DFT results

Compound & Symmetry & Theory & Enthalpy of formation [eV atom⁻¹] \\
\hline
hexagonal PtTi3N2 & P6_3/mmc & r²SCAN & -1.58 \\
monoclinic TcIr2 & P2/m & r²SCAN & -0.19 \\
tetragonal LaPd2Ge2 & I4/mmm & r²SCAN & -0.89 \\
trigonal Tc2Pt2B & P3m1 & r2SCANh & -0.19 \\